low-density a-InGaZnO₄ (ρ = 5.24 g/cm³), O atom (bonded to 1 In, 1 Ga and 2 Zn; 2.89 Å from the defect) at interstitial H (charge -1; as a hydroxyl; nearest metals Zn at 2.7 Å, In at 2.7 Å, Ga at 3.0 Å, Ga at 3.1 Å and In at 3.2 Å)
functional: r2SCAN meta-GGA
remark: not checked against measurements; a learned potential made the glass; metals trap two of the electrons, and in HSE06 such forms are almost never as stable as charge +1; includes a lasting rearrangement of the glass; without the cell's charged background, about 0.2 eV higher per unit of positive charge; with the core hole its sign may differ
initial-state contribution to the O 1s binding energy shift from the average over O atoms in the defect-free film: 0.04 eV
initial-state oxygen 1s core-electron binding energy minus that of the same atom without the defect: -0.24 eV